At the r2SCAN meta-GGA level, monoclinic ScYRb2Se2S2 (P2/m) shows a volume of 27.6 Å³/atom.
At the MACE-MPA-0 (machine-learned potential) level, tetragonal SnSi6C (P-42m) (biaxially strained by -1.2% in the (001) plane) shows a volume of 18.6 Å³/atom.